Computed values

According to r2SCAN, AgNa3Se2 [Ibam] has a formation enthalpy of -1.0 eV/atom.
At the r²SCAN+rVV10 level, wurtzite HgTe [P63mc] shows a formation enthalpy of -0.2 eV/atom. When HgTe (cubic, F-43m) is measured, the formation enthalpy is -32.2 kJ/mol (298 K).
According to r2SCAN, W2AgYO8 [C2/m] has a formation enthalpy of -2.5 eV/atom.
According to r2SCAN, Pt3Mg2Si [R-3m] has a formation enthalpy of -0.9 eV/atom.
According to r2SCAN, PdIn6Sn2 [Amm2] has a formation enthalpy of -0.1 eV/atom.
At the r2SCAN level, MgY2S4 [Pnma] shows a formation enthalpy of -2.2 eV/atom.
At the r2SCAN level, Na2La2Pd24As16O [Amm2] (no spin) shows a formation enthalpy of -0.5 eV/atom.
At the r2SCAN level, LaGeBO5 [P31] shows a formation enthalpy of -2.8 eV/atom.
According to r²SCAN+rVV10, Zr4YN4 [Cm] has a formation enthalpy of -1.8 eV/atom.
According to HSEsol, PbMg7Cd24Te32 [Fmm2] has a formation enthalpy of -0.6 eV/atom.
At the r²SCAN+rVV10 level, Nd2(C4H4O4)2(C2O4)·2H2O [P-1] shows a formation enthalpy of -1.3 eV/atom.
At the r2SCAN level, Ni2CeAs2 [I4/mmm] shows a formation enthalpy of -0.9 eV/atom.
At the r²SCAN+rVV10 level, Ag2BeSnS4 [I-4] shows a formation enthalpy of -0.5 eV/atom.
At the HSE06 level, Sr3As2O8 [R-3m] shows a formation enthalpy of -2.4 eV/atom. Experiment gives Sr3As2O8 (R-3m) a formation enthalpy of -3317.1 kJ/mol (298 K).
According to r²SCAN+rVV10, SnZr3C [Pnma] (no spin) has a formation enthalpy of -0.7 eV/atom.
At the r²SCAN+U level, Fe4BeMg3P16O48 [P2] shows a formation enthalpy of -2.5 eV/atom.